We ran r2SCAN+U on CsK<sub>2</sub>Mn(PO<sub>4</sub>)<sub>2</sub> [No. 12] and found that its net magnetization is 0.0 μ_B/atom.

When (NH<sub>4</sub>)<sub>2</sub>PuCl<sub>6</sub> [No. 225] is calculated with r2SCAN+rVV10, the absolute value of the spin moment μ<sub>S</sub> at the Pu site (SOC included) is 3.65 μB.

When the scandium zirconium selenide Sc<sub>2</sub>ZrSe<sub>4</sub> [No. 12] is calculated with r2SCAN, the interband part of Im ε(ω) at a photon energy of 0.5 eV is 16, the interband part of Im ε(ω) at a photon energy of 0.75 eV is 23, the interband part of Im ε(ω) at a photon energy of 1 eV is 18, the interband part of Im ε(ω) at a photon energy of 1.25 eV is 14, the interband part of Im ε(ω) at a photon energy of 1.5 eV is 8.1 and the interband part of Im ε(ω) at a photon energy of 2 eV is 3.9.

When Sr3Rh4Ge4 [I-43m] is calculated with r2SCAN, the elastic constant C<sub>11</sub> is 170 GPa, the elastic constant C<sub>12</sub> is 67.6 GPa and the elastic constant C<sub>44</sub> is 39.4 GPa.

We ran r2SCAN+U on K<sub>2</sub>Ni(H<sub>2</sub>P<sub>2</sub>O<sub>7</sub>)<sub>2</sub>·2H<sub>2</sub>O [No. 2] and found that its effective mass of holes in a direction inclined at 15° to [011] is 6.7 m₀ and its effective mass of holes in a direction inclined at 13° to [01−1] is 9.0 m₀.

When Pd8ZnAl2 [Immm] is calculated with r2SCAN, the mean ε2 over 800–2500 nm (interband only, no Drude term) is 42.

When the calcium manganese phosphide CaMn<sub>4</sub>P<sub>2</sub> [No. 65] is calculated with r2SCAN, the Mn–P nearest-neighbor distance is 2.37 Å and the Ca–P nearest-neighbor distance is 3.12 Å.

When the sodium gold fluoride Na<sub>2</sub>AuF<sub>6</sub> [No. 14] is calculated with r2SCAN, the Au–F nearest-neighbor distance is 1.93 Å and the Na–F nearest-neighbor distance is 2.31 Å.

When the Cr-Mn compound Cr<sub>13</sub>Mn<sub>3</sub> [No. 38] is calculated with r2SCAN, the mean Bader charge on chromium atoms is 0.02 e and the mean Bader charge on manganese atoms is -0.10 e.

We ran r2SCAN on the Cu-Au-Zn compound Cu<sub>2</sub>Au<sub>3</sub>Zn<sub>4</sub> [No. 12] and found that its Re(ε) at 633 nm is -13 and its Im(ε) at 633 nm is 12.

We ran r2SCAN on Ba<sub>6</sub>W<sub>2</sub>ON<sub>6</sub> [No. 148] and found that its elastic constant C<sub>15</sub> is -1.6 GPa.

We ran r2SCAN+U shifted to the HSE06 gap on the strontium chromium ruthenium oxide Sr<sub>6</sub>Cr<sub>2</sub>RuO<sub>12</sub> [No. 2] and found that its n (λ = 589 nm, E at 11° to a) is 1.87, its RI at 589 nm (29° from the c axis) is 2.07 and its n (λ = 589 nm, E ⊥ ac) is 2.49.

When the lithium calcium platinum oxide LiCa<sub>3</sub>PtO<sub>6</sub> [No. 167] is calculated with r2SCAN, the absolute value of the spin moment μ<sub>S</sub> at the Pt site (SOC included) is 0.21 μB and the net spin magnetic moment including spin–orbit interaction is 0.66 μB per formula unit.

When the Pu-Ag-Cd compound PuAgCd [No. 187] is calculated with r2SCAN, the D(E<sub>F</sub>) with spin-orbit interaction is 0.99 per eV per atom.

When the palladium platinum germanide Pd<sub>3</sub>Pt<sub>3</sub>Ge<sub>2</sub> [No. 47] is calculated with r2SCAN, the Pd 4d orbital occupancy per atom is 9.3, the centre of gravity of the occupied Pd 4d states with respect to the Fermi energy is -3.18 eV, the Pt 5d orbital occupancy per atom is 9.0, the centre of gravity of the occupied Pt 5d states with respect to the Fermi energy is -3.46 eV, the Ge 4s orbital occupancy per atom is 1.5 and the centre of gravity of the occupied Ge 4s states with respect to the Fermi energy is -8.95 eV.

When Zr<sub>2</sub>TiNi<sub>3</sub>PdAs<sub>4</sub> [No. 6] is calculated with r2SCAN, the mean Bader charge on zirconium atoms is 1.61 e, the mean Bader charge on titanium atoms is 1.45 e, the mean Bader charge on nickel atoms is -0.14 e, the mean Bader charge on palladium atoms is -0.62 e and the mean Bader charge on arsenic atoms is -0.91 e.

When the Pd-Ag-Au compound PdAg<sub>6</sub>Au<sub>5</sub> [No. 12] is calculated with r2SCAN, the volume-normalized absorption cross section of a small nanosphere in water (400–700 nm) is 35 μm²/μm³ and the volume-normalized absorption cross section of a small nanosphere in water (700–1350 nm) is 1.9 μm²/μm³.

We ran r2SCAN on the Hf-Ru-Sn compound Hf<sub>3</sub>Ru<sub>4</sub>Sn [No. 47] and found that its ω<sub>p</sub> is 1.52 eV, its v<sub>F</sub>,rms is 5.20 ×10⁵ m/s, its figure of merit ρ<sub>0λ</sub> is 117 ×10⁻¹⁶ Ω m², its minimum unscreened plasma frequency is 1.27 eV, its maximum plasma frequency is 1.93 eV and its ρ × λ (best axis) is 75.8 ×10⁻¹⁶ Ω m².

When the silver copper cobalt fluoride AgCu<sub>2</sub>CoF<sub>8</sub> [No. 1] is calculated with r2SCAN+U+rVV10, the volume per atom is 12 A^3/atom.

We ran HSE06 on the rubidium cadmium zinc fluoride Rb<sub>2</sub>CdZn<sub>3</sub>F<sub>12</sub> [No. 166] and found that its maximum absolute site-projected moment within Zn spheres is 0.19 μB and its maximum absolute site-projected moment within F spheres is 0.13 μB.

We ran r2SCAN on TiV2Cr [P4/mmm] and found that its net magnetization is 0.4 μ_B/atom.

When the lanthanum praseodymium neodymium nitride LaPr<sub>2</sub>NdN<sub>4</sub> [No. 10] is calculated with r2SCAN, the volume per atom is 18 A^3/atom.

When RbRh2BiSb [I4mm] is calculated with r2SCAN+rVV10, the D(E<sub>F</sub>) with spin-orbit interaction is 0.35 per eV per atom.

When the Fe-Ni-Zn compound FeNi<sub>2</sub>Zn [No. 139] is calculated with r2SCAN, the ω<sub>p</sub> is 6.25 eV, the v<sub>F</sub>,rms is 7.63 ×10⁵ m/s, the figure of merit ρ<sub>0λ</sub> is 11.0 ×10⁻¹⁶ Ω m², the minimum unscreened plasma frequency is 5.86 eV, the maximum plasma frequency is 6.96 eV and the ρ × λ (best axis) is 8.67 ×10⁻¹⁶ Ω m².

We ran r2SCAN on molybdic oxide [No. 33] and found that its bandgap pressure coefficient α<sub>P</sub> is 20.4 meV/GPa, its calculated ∂E<sub>g</sub>/∂(ln V) is -0.55 eV, its calculated a<sub>V</sub> (lowest direct gap) is -0.99 eV and its incompressibility K is 26.9 GPa.

We ran r2SCAN on sodium barium orthovanadate [No. 63] and found that its electric field gradient V<sub>zz</sub> at Na is -0.79 ×10²¹ V/m², its (V<sub>xx</sub> − V<sub>yy</sub>)/V<sub>zz</sub> at the Na site is 0.55, its absolute value of eQV_zz/h at the sodium nucleus is 1.99 MHz, its highest NQR transition frequency for Na is 1.04 MHz, its electric field gradient V<sub>zz</sub> at Ba is 2.06 ×10²¹ V/m² and its (V<sub>xx</sub> − V<sub>yy</sub>)/V<sub>zz</sub> at the Ba site is 0.81.

When Sr3LaV3O12 [Cm] is calculated with r2SCAN shifted to the HSE06 gap, the static refractive index n(0) is 1.98, the ε<sub>∞</sub> is 3.92, the index of refraction at 589 nm is 2.03, the birefringence Δn at long wavelengths is 0.039, the birefringence Δn at 589 nm is 0.042 and the Abbe no. is 31.

When CsRbGa<sub>2</sub>As<sub>2</sub>O<sub>7</sub> [No. 44] is calculated with r2SCAN, the mean Bader charge on cesium atoms is 0.89 e, the mean Bader charge on rubidium atoms is 0.89 e, the mean Bader charge on gallium atoms is 1.94 e, the mean Bader charge on arsenic atoms is 1.72 e and the mean Bader charge on oxygen atoms is -1.30 e.

When Sr2Ta2O5N [P4/mmm] is calculated with r2SCAN, the Ta 5d orbital occupancy per atom is 2.7, the centre of gravity of the occupied Ta 5d states with respect to the Fermi energy is -6.21 eV, the O 2p orbital occupancy per atom is 5.1, the centre of gravity of the occupied O 2p states with respect to the Fermi energy is -6.28 eV, the N 2p orbital occupancy per atom is 4.3 and the centre of gravity of the occupied N 2p states with respect to the Fermi energy is -4.37 eV.

We ran HSE06 on the manganese protactinium oxide MnPaO<sub>3</sub> [No. 167] and found that its calculated E<sub>g</sub> is 0.9 eV.

When the Zr-Ni-Cu-Ga compound ZrNiCuGa [No. 216] is calculated with r2SCAN, the λ<sub>dip</sub> (reflectance) is 520 nm and the R<sub>min</sub> at the reflectivity dip is 40 %.

When the thallium manganese fluoride Tl<sub>2</sub>MnF<sub>6</sub> [No. 225] is calculated with r2SCAN+U, the maximum spin moment within an atomic sphere is 2.49 μB.